Calculated properties

1. InGaZnO4 in the amorphous phase, O atom (bonded to 2 In and 1 Ga; 3.80 Å from the defect) at an O vacancy holding two H (charge +2; as one H on metal and a hydroxyl; the missing O was bonded to 3 In and 1 Zn; nearest metals In at 1.8 Å, Zn at 2.0 Å, In at 2.4 Å, In at 2.6 Å and Ga at 3.5 Å): HSE06 on r²SCAN geometries (remark: such values missed their lab check; a learned potential made the glass; includes a lasting rearrangement of the glass) ¹⁷O quadrupole coupling constant (C_Q) 5.00 MHz